Q: What does DFT-PBEsol give for Y4NiPd3As4 [Pm] (remark: doubtful: the cell and its end members may not have kept one structure)?
A: The mixing energy relative to YPdAs and YNiAs in the Pnma structure is 19.41 meV/atom.